Computed values

Compound	Symmetry	System	Method	Remark	Result
amorphous InGaO_x (In/Ga = 2/1)	-	O atom (bonded to 3 In and 1 Ga; 2.59 Å from the defect) at an O vacancy (charge 0; the missing O was bonded to 4 In; nearest metals In at 1.6 Å, In at 2.2 Å, In at 2.2 Å, In at 2.6 Å and In at 3.6 Å)	r²SCAN	not checked against measurements; a learned potential made the glass; with the core hole its sign may differ	O 1s binding energy shift in the initial-state approximation, relative to the O mean in the pristine film 0.48 eV; initial-state chemical shift of the O 1s XPS binding energy from the same atom's defect-free value 0.33 eV
tetragonal MgZnSe2	P-4m2	substitutional tin on the selenium site (Sn_{Se}), chemically ordered alloy	HSE	this charge state isn't settled	dNN(Sn–Se) at q = +4 2.76 angstrom; Sn displacement from the ideal lattice site, charge state +4 1.82 angstrom; dNN(Sn–Se) at q = +3 2.74 angstrom; Sn displacement from the ideal lattice site, charge state +3 1.43 angstrom; dNN(Sn–Zn) at q = +2 2.64 angstrom; Sn displacement from the ideal lattice site, charge state +2 1.28 angstrom
gas-phase dissociative electron attachment e⁻ + SiF3(iPr-amd) → SiF2(iPr-amd) + F⁻	-	iPr-amd: N,N'-diisopropylacetamidinato	r²SCAN-D4//ωB97X-D3(BJ)	not checked against measurements	minimum energy thermochemically required for the reaction at 0 K 3.45 eV
cubic InAl3P4	P-43m	substitutional gadolinium on the aluminum site (Gd_{Al}), chemically ordered alloy	DD-RSH-CAM	-	sole stable charge state 0.00 e
amorphous GaZnO_x (Ga/Zn = 5/1)	-	O atom (neighbours Ga at 1.77 Å (which has 4 O), Ga at 1.79 Å (4 O); 2.09 Å from the defect) at an O vacancy (charge +2; the missing O was bonded to 3 Ga; nearest metals Ga at 1.6 Å, Ga at 2.2 Å, Ga at 2.6 Å, Ga at 3.3 Å and Ga at 3.4 Å)	LAK on r²SCAN geometries	such values missed their lab check; a learned potential made the glass; includes a lasting rearrangement of the glass	¹⁷O quadrupolar coupling constant C_Q -4.83 MHz; asymmetry ηQ of the quadrupole coupling tensor 0.75
S-doped AlP (F-43m, 7.6×10²⁰ cm⁻³, 3.12% of P sites substituted)	-	periodically doped with neutral impurities, r2SCAN cell parameters from before doping, excluding SOC	HSE06 on r²SCAN geometries	not checked against measurements	Fermi level relative to the conduction band minimum in the rigid-band model of the undoped host with the same number of electrons 0.363 eV; rigid-band density of states at the Fermi level of the undoped host at the same electron concentration 3.6e+21 per eV per cm³
amorphous InGaO_x (In/Ga = 1/2)	-	O atom (neighbours Ga at 1.82 Å (which has 4 O), In at 2.21 Å (7 O), In at 2.22 Å (5 O); 2.97 Å from the defect) at an O vacancy (charge 0; the missing O was bonded to 1 In and 2 Ga; nearest metals In at 1.7 Å, Ga at 1.8 Å, Ga at 2.8 Å, Ga at 3.1 Å and In at 3.3 Å)	LAK ΔSCF on r²SCAN geometries	not checked against measurements; a learned potential made the glass; includes a lasting rearrangement of the glass	O 1s binding energy relative to the average for oxygen in the defect-free film -0.84 eV
amorphous Si2N2O surface with 1.7 NH2/nm², 3.4 OH/nm² and 3.4 NH/nm²	-	etch step (*O)SiF3 + HF(g) + HF(g) → *OH + HF(g) + SiF4(g) (HF breaking the last Si-O back bond, with a second HF as the proton's relay; once the site has reacted with 2 HF; the site also has a dative bond to *NH2), the Si atom with initial neighbours F 1.64 Å, F 1.64 Å, F 1.67 Å, N 1.75 Å, O 1.77 Å, cleaving its 1.77 Å bond, 1.18 nm² slab cell	RPBE//r²SCAN+rVV10	r2SCAN+rVV10 missed its lab check on barriers; a higher saddle may lie on the way; its edge-sharing tetrahedra may be unusually reactive; one patch of a glass that a learned potential made; one site of one small amorphous model; the by-product is still bonded; the reference surface relaxed to a lower form; the relay never takes the proton; the surface is metastable, as it has a lower form	E(TS) − E(adsorbed products) 1.95 eV
initial complex formed between Al(C2H5)2I and HI in the gas phase before protolytic cleavage to Al(C2H5)I2 and C2H6	-	2S+1 = 1	PBE0-D3(BJ)//ωB97X-D3(BJ)	not checked against measurements	relative enthalpy at 298 K (vs. separated reactants) -29.1 kJ mol⁻¹
glassy SrTiO3	-	reaction Sr-O + H2 → Sr-H + H-O of one molecule with one Sr-O bond, one representative 2.36 Å Sr–O bond, attacked Sr bonded to 8 O, leaving O bonded to 1 Ti and 3 Sr at 102°, 110° and 118° to the bond, molecule beside it, before reaction	r²SCAN+rVV10	a learned potential made the glass	d(Sr–O) between the attacked and leaving atoms 2.36 angstrom; internuclear distance r between the target strontium and the molecule's hydrogen atom that attacks it 2.89 angstrom; d(H_attacking–H_transferred) 0.76 angstrom; interatomic distance between the departing O and the migrating H 3.35 angstrom
amorphous InGaZnO4 (cooled at 270 K/ps)	-	In atom (neighbours O at 2.05, 2.06, 2.12, 2.27 and 2.33 Å; nearest metal In at 3.28 Å; 6.58 Å from the defect) at an O vacancy holding one H (charge 0; as H on metal; the missing O was bonded to 2 In and 1 Zn; nearest metals In at 2.0 Å, Zn at 2.1 Å, In at 2.6 Å, Ga at 3.2 Å and Ga at 3.3 Å)	HSE06 on r²SCAN geometries	not checked against measurements; a learned potential made the glass; it may ionize in a larger cell; this method's Ga and In couplings were 30 to 70% too small in two measured radicals; the isotropic part lacks core polarization; this form is never the stable one in HSE06	¹¹⁵In hyperfine tensor average (Axx + Ayy + Azz)/3 304 MHz; ¹¹⁵In hyperfine coupling tensor principal component (smallest in magnitude) 299 MHz; second-strongest principal hyperfine coupling to the indium-115 nucleus 299 MHz; A_max(¹¹⁵In) (hyperfine principal value of largest magnitude) 314 MHz
TiTaN2	I41/amd	Rh on N's site, an ordered alloy	r²SCAN	-	partial charge on rhodium from Bader analysis -1.37 e; Rh site moment, m(Rh) 0 μB; relaxation volume ΔV_rel 14.0 Å^3; minimum Rh-Ti distance 2.25 angstrom; minimum Rh-Ta distance 2.41 angstrom; minimum Rh-N distance 2.93 angstrom
Ca/Hf co-substituted AlN in the layered hexagonal phase, kept flat, with cation-site fractions of 8.33% and 8.33%, respectively	-	on a wurtzite-phase (0001) template at -2% epitaxial strain, single quasirandom Al40Ca4Hf4N48 supercell	HSE06 on r²SCAN+rVV10 geometries	not checked against measurements	relative energy (wurtzite film = 0) 509.2 meV per formula unit
cubic titanium carbide	Fm-3m	iridium diffusion by exchange with a vacancy, substitutional on the Ti site, paired with V_Ti	r²SCAN	not checked against measurements; activation energies built on it missed their lab check	migration barrier in all three dimensions 6.63 eV; highest saddle-point energy for solute jumps, relative to the most stable solute–vacancy pair 6.63 eV
H2O* + Cl* -> HCl* + OH* step on the Al-terminated NiAl(100) slab	-	-	harmonic transition-state theory on r²SCAN+rVV10//rev-vdW-DF2	the same calculation in rev-vdW-DF2 missed its lab check on barriers; freeing the products takes more than this barrier; a lower minimum lies just before the saddle; no saddle, and the path may rise further; a reactant or product has no intact minimum	log₁₀(k1/s⁻¹), forward step, per site with θ = 1 for each adsorbed reactant, T = 200 °C 3.8; log₁₀(k1/s⁻¹), forward step, per site with θ = 1 for each adsorbed reactant, T = 300 °C 5.4; log₁₀(k1/s⁻¹), forward step, per site with θ = 1 for each adsorbed reactant, T = 400 °C 6.5
low-cristobalite SiO2(101) (single-silanol coverage: 4.9 nm⁻²)	-	band of the Mo-H stretch of MoH bonded to two N and O (one mode per cell) at the reacting site after the step O-Mo(NMe2)3* → O-MoH(NMe2)2* + MeN=CH2 (earlier: Mo(NMe2)4 binds at O-H and loses NMe2 as HNMe2), supercell cross-section 1.6 nm²	r²SCAN+rVV10	the product may have lower forms	⟨d⟩ of the stretching bonds 1.724 angstrom; bond-parallel Cartesian force constant k∥ between the two bonded atoms 11.9 eV/Å²
gas-phase protolysis Ir(acac)3 + CH3OH → Ir(CH3O)(acac)2 + Hacac	-	Hacac: acetylacetone (enol), acac: acetylacetonate	ωB97M-V//ωB97X-D3(BJ)	this method missed its lab check on activation energies; the saddle lies below the separated products	H(TS) − H(separated reactants) at 298 K on the singlet (S = 0) surface 83.5 kJ mol⁻¹
bixbyite-structure In2O3(111) fluorinated to 3.4 F per nm²	-	ligand transfer F* + AlCl(CH3)2 → CH3* + AlFCl(CH3), which hands CH3 to a top In atom (originally bonded to 3 O and 3 F; already with 1 CH3 in place of as many F), 1.78 nm^2 surface supercell	r²SCAN+rVV10	not checked against measurements; the ligand ends on another atom	E_rxn, isolated reactants to isolated products -0.31 eV
GaN(0001), with three F for every four top Ga atoms	-	reaction Ga* + F* + Si(CH3)3(OCH3)(g) → Ga(OCH3)* + SiF(CH3)3(g) at a top Ga atom (originally bonded to 3 N and 3 F), 1.40 nm² cell	ωB97M-V//r²SCAN+rVV10	not checked against measurements; the polar slab has an unscreened field	ligand-uptake reaction energy -0.78 eV
non-crystalline Si3N4 functionalized with NH2 at 4.3 groups/nm² and NH at 4.3 groups/nm²	-	Ru atom (in a molecule with no bond to the surface; bonded to 10 C) of intact adsorbed Ru(EtCp)2, at a coverage of 0.86/nm²	r²SCAN ΔSCF on r²SCAN+rVV10 geometries	not checked against measurements; one small patch, and a learned potential made the glass; the surface is metastable, as it has a lower form; less sure for a transition metal in a compound	core-level Ru 3d5/2 binding-energy shift (relative to Ru bonded to 10 C in gaseous Ru(EtCp)2) -0.87 eV; initial-state part of the Ru 3d5/2 shift (relative to Ru bonded to 10 C in gaseous Ru(EtCp)2) -0.07 eV; final-state (screening) part of the Ru 3d5/2 shift (relative to Ru bonded to 10 C in gaseous Ru(EtCp)2) -0.80 eV
thermal ALD of Cu on Cu(111) from Cu(hfac)(cod), then SiH4	-	doses: 10 Pa for 2 s then 100 Pa for 10 s, with 5 s purges, cod: 1,5-cyclooctadiene, hfac: hexafluoroacetylacetonate	a mean-field microkinetic model on rev-vdW-DF2 (worse than guessing on published processes)	this model missed its lab check; the precursor already loosens a ligand as it lands; the model has no sink for the precursor's carbon, so any that stays limits growth; no growth of Cu, with solid C favoured; that may be false, as this functional puts deposition too far uphill	net number of Cu atoms deposited per unit area per cycle at 300 °C 0.00 atoms/nm²; net number of Cu atoms deposited per unit area per cycle at 400 °C 0.00 atoms/nm²
clean AlN(10-10)	-	reaction Ga(CH3)3(g) → Ga(CH3)2* + CH3* (dissociative adsorption; Ga(CH3)2 goes to the N atom and CH3 to the Al atom) at two top atoms that face each other across a trough (bare Al and bare N), 1.23 nm² cell	r²SCAN+rVV10	not checked against measurements	E(product) − E(separated reactants) -2.55 eV
dangling bond of N3≡Si• type near the GaN(1-100)/Si3N4 interface	-	4.5 Å into the amorphous Si3N4 from interface 1, total charge 0, reaction: Si• + H2 → Si-H + H	HISS	one path at one site in one model; the released atom ends up bonded, not free; not checked against measurements	energy change from the isolated neutral dangling bond and gaseous H2 to the initial state 0.49 eV; energy at the top of the minimum-energy path relative to the unreacted neutral dangling bond and isolated H2 1.02 eV
reaction Ta((CH3)3CN)(N(CH3)2)2* → Ta((CH3)3CN)(N(CH3)2)* + N(CH3)2* on N-terminated ε-TaN(10-11)	-	-	harmonic transition-state theory on optB88-vdW//rev-vdW-DF2	the same calculation in rev-vdW-DF2 missed its lab check on barriers	log10 k_fwd (s⁻¹) at 200 °C 3.6; log10 k_fwd (s⁻¹) at 300 °C 5.3; log10 k_fwd (s⁻¹) at 400 °C 6.5; log10 of the reverse rate coefficient in s⁻¹ per surface site at 300 °C, for unit coverages of the reacting species 4.1
reaction CoCp(CO)2* → Co(CO)2* + (Cp)* on Si-terminated CoSi2(111) precovered with 8.1 Cl per nm²	-	cell cross-section 1.49 nm^2	harmonic transition-state theory on rev-vdW-DF2	this method missed its lab check on clean surfaces' barriers; the surface itself rearranges; a lower path may have been missed; only an estimate, as no saddle converged; may be too fast, as any rise to the separated fragments isn't counted; DFT didn't follow the whole path	log10 k_fwd (s⁻¹) at 200 °C -9.3; log10 k_fwd (s⁻¹) at 300 °C -5.3; log10 k_fwd (s⁻¹) at 400 °C -2.5; base-10 logarithm of the reaction probability per incident gas molecule at 300 °C, if not blocked by the layer -18.3
Ru(0001)-p(2×2)-O (θ = 1/4, hcp sites)	-	C atom (in a molecule with no bond to the surface; bonded to 2 H, O and C) of intact adsorbed SiMe3(OEt), at a coverage of 0.99/nm²	r²SCAN on r²SCAN+rVV10 geometries	-	ground-state QTAIM charge of C 0.49 e; Q_Bader of C (final state, incl. core-hole charge) -0.58 e; number of electrons gained by the adsorbate on core-hole formation from Bader analysis, which overestimates the charge transfer 0.29
O_i near the a-ZrO2/a-Al2O3 interface	-	depth 4.3 Å in amorphous ZrO2 measured from interface 1, bonds to 1 O and 2 Zr in the +2 charge state and to 3 Zr in the -2 state	HSE	one site in one model; its depth differs with its charge; this method missed its lab check; includes rebonding	mass-weighted structural difference between the equilibrium geometries in charge states 0 and -2 18.2 amu^½ Å
TiN(111) with a complete NH monolayer at the would-be N positions	-	F atom (bonded to Hf; accepting an H bond from N; one of 4 alike) of intact adsorbed HfF4, at a coverage of 1.08/nm²	PBEsol ΔSCF on r²SCAN+rVV10 geometries	not checked against measurements; an idealized termination	BE(F 1s) + Φ(adsorbate-free surface) − BE(F 1s, F bonded to Hf in HfF4 gas) -6.36 eV
amorphous GeO2	-	reaction Ge-O + CH3OH → Ge-OCH3 + H-O of one molecule with one Ge-O bond, mean over 3 typical bonds	PBE0-D3(BJ) on r²SCAN+rVV10 geometries	barely checked against measurements; a learned potential made the glass; probably about 0.2 eV too low, to judge by coupled cluster on molecules; at some sites the attacked bond doesn't fully break; at some sites a higher saddle may lie on the way; at some sites it includes the molecule's move from another atom, where it may react more easily	ΔE‡ relative to the molecule's lowest minimum beside the bond 1.34 eV
hydroxylated α-Al2O3(0001), with 15.3 bridging OH per nm²	-	surface O atom (bonded to 2 Al, and to V of the adsorbate; accepting an H bond from O; level with the adsorbate-free surface's top heavy atom) beside the adsorbed product of the step O-H* + VOCl3 → O-VOCl2* + HCl, coverage 0.73 per nm²	r²SCAN ΔSCF on r²SCAN+rVV10 geometries	its lab check passed, but had no case like this; the product may have lower forms	O 1s binding energy (referenced to the vacuum level of the adsorbate-free surface, calibrated to one measured line) 534.37 eV; O 1s binding energy shift relative to the substrate peak 0.13 eV; O 1s XPS shift due to initial-state effects, measured from the substrate's own peak 0.83 eV; final-state term of ΔEB(O 1s) relative to the substrate peak -0.70 eV
In-Ga-Zn oxide (amorphous, 1:3:2 metal atomic ratio)	-	Zn atom (neighbours O at 1.93, 2.04, 2.04 and 2.13 Å; nearest metal In at 2.97 Å; 3.3 Å from the defect) at an O vacancy holding one H (charge 0; as H on metal; the missing O was bonded to 1 In and 2 Ga; nearest metals Ga at 1.8 Å, Ga at 2.0 Å, In at 2.4 Å, Zn at 3.3 Å and In at 3.6 Å)	HSE06 on r²SCAN geometries	not checked against measurements; a learned potential made the glass; the isotropic part lacks core polarization; this form is never the stable one in HSE06	⁶⁷Zn isotropic hyperfine parameter A_iso 27.5 MHz; smallest-magnitude principal value of the ⁶⁷Zn hyperfine tensor 26.0 MHz; ⁶⁷Zn hyperfine tensor eigenvalue of second-largest magnitude 26.5 MHz; zinc-67 principal hyperfine parameter A of largest magnitude 30.1 MHz
Ge–Si bond cleavage in GeH2(OH)-SiH3 (SiGe cluster model) by HF2⁻ and NH4⁺ in aqueous solution	-	3 more waters included explicitly, 1 mol dm⁻³ etchant with its components already associated, proceeds directly with no adduct	PBE0-D3(BJ)/SMD//B3LYP-D4	this method missed its lab check; ωB97M-V's barriers for Ge and SiGe are far above those from measured etch rates	overall free-energy barrier ΔG‡ (25 °C, largest climb from the reactants or any earlier minimum) 147.6 kJ mol⁻¹; common logarithm of the transition-state theory (TST) rate per bond per second with 1 molar pre-associated etchant at 25 °C -13.1